DFT results

1. TiAu$_{2}$Al in No. 194: PET-OMat-S (machine-learned potential) C44 41.57 GPa, ν (Hill average) 0.348, longitudinal wave velocity of the polycrystalline aggregate 4.184 km/s, aggregate shear-wave velocity V$_{S}$ 2.019 km/s, elastic Debye temperature θ$_{D}$ 259.8 K
2. MgZr$_{2}$Si in No. 123: PET-MAD-S 1.6 (machine-learned potential) C44 71.93 GPa, ν (Hill average) 0.296, longitudinal wave velocity of the polycrystalline aggregate 5.382 km/s, aggregate shear-wave velocity V$_{S}$ 2.894 km/s, elastic Debye temperature θ$_{D}$ 360.1 K
3. MoRh$_{3}$Al$_{2}$ in No. 123: SevenNet-l3i5 (machine-learned potential) C44 102.5 GPa, ν (Hill average) 0.337, longitudinal wave velocity of the polycrystalline aggregate 5.837 km/s, aggregate shear-wave velocity V$_{S}$ 2.891 km/s, elastic Debye temperature θ$_{D}$ 399.9 K
4. CdAl$_{4}$As$_{4}$Se in No. 160: PET-OMat-S (machine-learned potential) C44 29.36 GPa, ν (Hill average) 0.268, longitudinal wave velocity of the polycrystalline aggregate 5.148 km/s, aggregate shear-wave velocity V$_{S}$ 2.901 km/s, elastic Debye temperature θ$_{D}$ 330.4 K
5. In$_{2}$GaAl$_{2}$N$_{5}$ in No. 119: PET-OMAD-S (machine-learned potential) C44 104.5 GPa, ν (Hill average) 0.296, calculated Vickers hardness (empirical relation) 11.71 GPa, longitudinal wave velocity of the polycrystalline aggregate 6.910 km/s, aggregate shear-wave velocity V$_{S}$ 3.716 km/s, elastic Debye temperature θ$_{D}$ 532.0 K
6. SrTlO$_{6}$I in No. 149: SevenNet-0+D3(BJ) (machine-learned potential) C44 34.42 GPa, ν (Hill average) 0.321, longitudinal wave velocity of the polycrystalline aggregate 4.472 km/s, aggregate shear-wave velocity V$_{S}$ 2.296 km/s, elastic Debye temperature θ$_{D}$ 307.7 K
7. In$_{3}$B$_{2}$P$_{2}$As$_{3}$ in No. 160: GGA-PBEsol C44 31.11 GPa, ν (Hill average) 0.308, calculated Vickers hardness (empirical relation) 4.862 GPa, longitudinal wave velocity of the polycrystalline aggregate 4.740 km/s, aggregate shear-wave velocity V$_{S}$ 2.498 km/s, elastic Debye temperature θ$_{D}$ 301.4 K
8. SrCaAu2 in Fm-3m: HSE C44 14.42 GPa, ν (Hill average) 0.330, longitudinal wave velocity of the polycrystalline aggregate 2.777 km/s, aggregate shear-wave velocity V$_{S}$ 1.400 km/s, elastic Debye temperature θ$_{D}$ 156.8 K
9. Sc$_{2}$AuAg in No. 123: MACE-MPA-0 (machine-learned potential) C44 45.90 GPa, ν (Hill average) 0.297, longitudinal wave velocity of the polycrystalline aggregate 3.944 km/s, aggregate shear-wave velocity V$_{S}$ 2.119 km/s, elastic Debye temperature θ$_{D}$ 259.0 K
10. ScInN$_{2}$ in No. 166: PET-OMAD-S (machine-learned potential) C44 97.46 GPa, ν (Hill average) 0.245, longitudinal wave velocity of the polycrystalline aggregate 7.131 km/s, aggregate shear-wave velocity V$_{S}$ 4.143 km/s, elastic Debye temperature θ$_{D}$ 600.3 K
11. ScZrGa in No. 129: SevenNet-l3i5 (machine-learned potential) (remark: doubtful: it relaxed to a cell whose proportions differ from the given one's by over 8%) C44 31.53 GPa, ν (Hill average) 0.379, longitudinal wave velocity of the polycrystalline aggregate 4.348 km/s, aggregate shear-wave velocity V$_{S}$ 1.920 km/s, elastic Debye temperature θ$_{D}$ 234.5 K
12. Sn$_{3}$S$_{2}$Se$_{4}$ in No. 156: SevenNet-l3i5+D3(BJ) (machine-learned potential) C44 8.91 GPa, ν (Hill average) 0.276
13. Rh3Zn2Sb in P-3m1: PET-OMat-S (machine-learned potential) C44 34.97 GPa, ν (Hill average) 0.379, longitudinal wave velocity of the polycrystalline aggregate 4.573 km/s, aggregate shear-wave velocity V$_{S}$ 2.022 km/s, elastic Debye temperature θ$_{D}$ 275.6 K
14. ZnAlInTiO$_{6}$ in No. 146: MACE-MPA-0 (machine-learned potential) C44 54.52 GPa, ω$_{max}$(Γ) of the simulation cell 671.8 1/cm, mixing energy relative to ZnIn$_{2}$TiO$_{6}$ and ZnAl$_{2}$TiO$_{6}$ in the R3 structure 21.94 meV atom⁻¹, ν (Hill average) 0.304, longitudinal wave velocity of the polycrystalline aggregate 6.291 km/s, aggregate shear-wave velocity V$_{S}$ 3.336 km/s
15. Rh$_{2}$Ni$_{2}$AsP in No. 99: PET-OMat-S (machine-learned potential) C44 70.79 GPa, ν (Hill average) 0.341, longitudinal wave velocity of the polycrystalline aggregate 5.729 km/s, aggregate shear-wave velocity V$_{S}$ 2.816 km/s, elastic Debye temperature θ$_{D}$ 403.1 K
16. Si$_{4}$GeSn$_{3}$ in No. 160: PET-OMAD-S (machine-learned potential) C44 14.42 GPa, ν (Hill average) 0.343, calculated Vickers hardness (empirical relation) 3.187 GPa, longitudinal wave velocity of the polycrystalline aggregate 4.450 km/s, aggregate shear-wave velocity V$_{S}$ 2.178 km/s, elastic Debye temperature θ$_{D}$ 248.3 K
17. Mn$_{2}$GaSi in No. 123: r²SCAN (remark: doubtful) C44 75.54 GPa, ν (Hill average) 0.278, longitudinal wave velocity of the polycrystalline aggregate 5.887 km/s, aggregate shear-wave velocity V$_{S}$ 3.264 km/s, elastic Debye temperature θ$_{D}$ 466.6 K
18. In$_{5}$As$_{4}$Sb in No. 160: MACE-MPA-0 (machine-learned potential) C44 16.15 GPa, ν (Hill average) 0.328, calculated Vickers hardness (empirical relation) 2.826 GPa, longitudinal wave velocity of the polycrystalline aggregate 3.703 km/s, aggregate shear-wave velocity V$_{S}$ 1.873 km/s, elastic Debye temperature θ$_{D}$ 199.0 K
19. Na$_{5}$F$_{4}$Br in No. 87: PET-MAD-S 1.6 (machine-learned potential) C44 13.05 GPa, ω$_{max}$(Γ) of the simulation cell 365.1 1/cm, ν (Hill average) 0.273, longitudinal wave velocity of the polycrystalline aggregate 4.699 km/s, aggregate shear-wave velocity V$_{S}$ 2.626 km/s, elastic Debye temperature θ$_{D}$ 350.9 K
20. ZnSc$_{2}$InN in No. 123: MACE-MPA-0 (machine-learned potential) C44 72.32 GPa, ν (Hill average) 0.236, longitudinal wave velocity of the polycrystalline aggregate 5.406 km/s, aggregate shear-wave velocity V$_{S}$ 3.177 km/s, elastic Debye temperature θ$_{D}$ 411.5 K
21. ZrRuZn in No. 189: PET-OMat-S (machine-learned potential) C44 54.85 GPa, ν (Hill average) 0.361, longitudinal wave velocity of the polycrystalline aggregate 4.942 km/s, aggregate shear-wave velocity V$_{S}$ 2.308 km/s, elastic Debye temperature θ$_{D}$ 301.4 K
22. YSc$_{5}$AlN$_{7}$ in No. 160: MACE-MPA-0 (machine-learned potential) C44 136.5 GPa, ν (Hill average) 0.205, longitudinal wave velocity of the polycrystalline aggregate 9.147 km/s, aggregate shear-wave velocity V$_{S}$ 5.571 km/s, elastic Debye temperature θ$_{D}$ 810.8 K
23. CdPb4Te5 in I4/mmm: PET-OMat-S (machine-learned potential) C44 9.72 GPa, ν (Hill average) 0.304, longitudinal wave velocity of the polycrystalline aggregate 2.850 km/s, aggregate shear-wave velocity V$_{S}$ 1.513 km/s, elastic Debye temperature θ$_{D}$ 155.1 K
24. SrNiCl$_{6}$ in No. 166: GGA-PBEsol C44 20.21 GPa, ν (Hill average) 0.272, longitudinal wave velocity of the polycrystalline aggregate 3.091 km/s, aggregate shear-wave velocity V$_{S}$ 1.729 km/s, elastic Debye temperature θ$_{D}$ 201.0 K
25. RbVSe$_{2}$ in No. 119: SevenNet-0 (machine-learned potential) C44 9.03 GPa, ν (Hill average) 0.311, longitudinal wave velocity of the polycrystalline aggregate 2.892 km/s, aggregate shear-wave velocity V$_{S}$ 1.513 km/s, elastic Debye temperature θ$_{D}$ 163.4 K
26. CaAl$_{2}$SnO$_{6}$ in No. 146: SevenNet-0 (machine-learned potential) C44 67.71 GPa, ν (Hill average) 0.285, longitudinal wave velocity of the polycrystalline aggregate 7.263 km/s, aggregate shear-wave velocity V$_{S}$ 3.983 km/s, elastic Debye temperature θ$_{D}$ 600.7 K
27. Ni$_{8}$Li$_{3}$Cu in No. 164: PET-OMat-S (machine-learned potential) C44 39.39 GPa, ω$_{max}$(Γ) of the simulation cell 557.1 1/cm, mixing energy relative to Ni$_{2}$Cu and Ni$_{2}$Li in the P$\bar{3}$m1 structure -20.70 meV atom⁻¹, ν (Hill average) 0.296, longitudinal wave velocity of the polycrystalline aggregate 5.420 km/s, aggregate shear-wave velocity V$_{S}$ 2.917 km/s
28. ZrSi$_{2}$O$_{6}$ in No. 162: PET-MAD-S 1.6 (machine-learned potential) C44 155.5 GPa, ν (Hill average) 0.252, longitudinal wave velocity of the polycrystalline aggregate 9.727 km/s, aggregate shear-wave velocity V$_{S}$ 5.603 km/s, elastic Debye temperature θ$_{D}$ 877.3 K
29. Be$_{2}$CdZnTe$_{4}$ in No. 156: SevenNet-0 (machine-learned potential) C44 11.66 GPa, ν (Hill average) 0.359, longitudinal wave velocity of the polycrystalline aggregate 3.448 km/s, aggregate shear-wave velocity V$_{S}$ 1.616 km/s, elastic Debye temperature θ$_{D}$ 179.4 K
30. BaRh2Zn in R-3m: PET-OMAD-S (machine-learned potential) C44 10.29 GPa, ν (Hill average) 0.319
31. In5P2As3 in I-4m2: PET-OMAD-S (machine-learned potential) C44 36.13 GPa, ν (Hill average) 0.296, calculated Vickers hardness (empirical relation) 4.054 GPa, longitudinal wave velocity of the polycrystalline aggregate 4.191 km/s, aggregate shear-wave velocity V$_{S}$ 2.255 km/s, elastic Debye temperature θ$_{D}$ 249.6 K
32. InAl$_{4}$P$_{2}$Sb$_{3}$ in No. 160: PET-OMat-S (machine-learned potential) C44 24.98 GPa, ν (Hill average) 0.278, calculated Vickers hardness (empirical relation) 4.160 GPa, longitudinal wave velocity of the polycrystalline aggregate 4.763 km/s, aggregate shear-wave velocity V$_{S}$ 2.640 km/s, elastic Debye temperature θ$_{D}$ 290.8 K